Calculated properties

Calculations on an O atom (neighbours In at 2.06 Å (which has 4 O), In at 2.07 Å (5 O), In at 2.17 Å (5 O); 2.08 Å from the defect) at an O vacancy (charge +2; the missing O was bonded to 2 In and 1 Ga; nearest metals In at 2.3 Å, In at 2.4 Å, Ga at 2.6 Å, Zn at 3.4 Å and Ga at 3.5 Å) in In-Ga-Zn oxide (amorphous, 3:1:2 metal atomic ratio) with HSE06 ΔSCF on r2SCAN geometries (remark: not checked against measurements; a learned potential made the glass; without the cell's charged background, about 0.2 eV higher per unit of positive charge) yield a XPS chemical shift ΔEb of the O 1s level relative to its mean in the defect-free film of 0.17 eV.

With r2SCAN ΔSCF, we obtain for an O atom (neighbours Ga at 1.88 Å (which has 4 O), In at 2.07 Å (5 O), In at 2.12 Å (5 O); 2.76 Å from the defect) at an O vacancy holding one H (charge +1; as H on metal; the missing O was bonded to 2 Ga and 1 Zn; nearest metals Zn at 2.0 Å, Ga at 2.5 Å, Ga at 3.3 Å, In at 3.6 Å and In at 3.7 Å) in amorphous InGaZnO4 of low density (4.75 g/cm³) (remark: not checked against measurements; a learned potential made the glass; includes a lasting rearrangement of the glass; without the cell's charged background, about 0.2 eV higher per unit of positive charge) a XPS chemical shift ΔEb of the O 1s level relative to its mean in the defect-free film of 0.09 eV.

Calculations on an O atom (bonded to 1 Al at 1.86 Å and 2 Zr at 2.05 to 2.13 Å; 2.9 Å from the defect's centre; 1.6 Å into the amorphous ZrO2 from the interface) at an O vacancy (charge +1; spin moment 1 μB; 3.1 Å into the amorphous ZrO2 from the interface) in a stack of non-crystalline ZrO2 layer over a non-crystalline Al2O3 underlayer with r2SCAN ΔSCF on HSE06 geometries (remark: atoms' shifts narrowly missed their lab check; one small model of the interface; the mean of any spin-split line; includes a wider rearrangement of the stack) yield a change in the same atom's O 1s binding energy on introducing the defect of 0.52 eV.

With PBEsol ΔSCF on HSE06 geometries, we obtain for an O atom (bonded to 2 Ga at 1.94 to 2.15 Å, 1 Zn at 1.98 Å and 1 In at 2.21 Å; 2.3 Å from the defect's centre; 4.7 Å into the amorphous InGa3Zn2O8 from the interface) at an O vacancy (charge +2; 4.1 Å into the amorphous InGa3Zn2O8 from the interface) in a stack of amorphous HfO2 on amorphous InGa3Zn2O8 (remark: atoms' shifts narrowly missed their lab check; one small model of the interface; includes a wider rearrangement of the stack; atoms move off their sites) a change in the same atom's O 1s binding energy on introducing the defect of 0.92 eV, an O 1s ΔBE, initial-state part (with defect minus without, same atom) of 1.09 eV and a screening part of the defect-induced O 1s core-level shift (same atom, with vs. without the defect) of -0.17 eV.